Compound & Symmetry & Case & Theory & Remark & Result \\
\hline
(10-10) AlCu6Y2 surface & P-3m1 & 13.9 Å film & BLYP & doubtful & mean density of states in a window of roughly ±0.2 eV centred on EF 0.589 states/eV per atom \\
NiGa2Al & Cmcm & - & GGA-PBEsol & - & mean density of states in a window of roughly ±0.2 eV centred on EF 0.249 states/eV per atom; Hill shear modulus 47.48 GPa; VRH Young's modulus 125.2 GPa; Poisson's ratio (Hill) 0.319; longitudinal sound speed in the polycrystalline material 5.232 km/s; transverse sound velocity vt of the polycrystalline aggregate 2.699 km/s \\
(110) Ce2Si7 surface & Cmmm & 17.1 Å film & GGA-PBEsol & doubtful: the average over energy may be far from the value at the Fermi level itself, and can even change the other way & mean density of states in a window of roughly ±0.2 eV centred on EF 0.947 states/eV per atom \\
(010) GeNiV surface & Pnma & 3.6 Å film & HSE & - & mean density of states in a window of roughly ±0.2 eV centred on EF 0.342 states/eV per atom \\